Computed values

Formula	Case	Method	Remark	ΔBE(Zn 2p3/2) vs. the substrate peak [eV]
hydroxylated wurtzite ZnO(0001) (5.6 bridging OH/nm²)	surface Zn atom (bonded to 4 O; 1.3 Å below the adsorbate-free surface's top heavy atom; one of 2 alike) beside intact adsorbed N2H4, surface coverage 0.92 nm⁻²	HSE06 ΔSCF on r2SCAN+rVV10 geometries	the slab has an unscreened polarization field; the slab's own field lowers the top's lines by roughly 0.2 eV against the substrate's; a bond of the surface opens	0.60